Simulation summary

We ran DD-PBE0 on HSE06 geometries on an O vacancy in hexagonal germanium(IV) oxide (charge +1, spin 1/2, about C1 symmetry, nucleus: Ge with 4 O at 1.70 to 1.92 Å, part of the defect, 4.39 Å from the atom with the most spin) (remark: this charge is never the stable one; the isotropic part lacks core polarization) and found that its ⁷³Ge isotropic HF parameter a is 0.02 MHz and its anisotropic ⁷³Ge hyperfine coupling constant b (A∥ = a + 2b) is -0.04 MHz.
When substitutional B on the Ge site paired with a Si vacancy in zinc-blende SiGe (an ordered alloy, charge 0, spin 1/2, about Cs symmetry, nucleus: Ge with 3 Si at 2.39 to 2.40 Å, with the most spin) is calculated with PBEsol on HSE06 geometries (remark: the isotropic part lacks core polarization), the ⁷³Ge isotropic HF parameter a is -110 MHz and the anisotropic ⁷³Ge hyperfine coupling constant b (A∥ = a + 2b) is -13.8 MHz.
We ran DD-PBE0 on HSE06 geometries on the vacancy paired with the vacancy in diamond-cubic germanium (space group Fd3̄m, no. 227) (at the measured lattice, charge -1, spin 1/2, about Cs symmetry, nucleus: Ge with 4 Ge at 2.45 to 2.50 Å, 2.5 Å from the atom with the most spin, mean of 2 alike, the higher in isotropic coupling's size of 2 such) (remark: this charge is never the stable one; may be spin-contaminated; the isotropic part lacks core polarization) and found that its ⁷³Ge isotropic HF parameter a is -12.8 MHz and its anisotropic ⁷³Ge hyperfine coupling constant b (A∥ = a + 2b) is -2.32 MHz.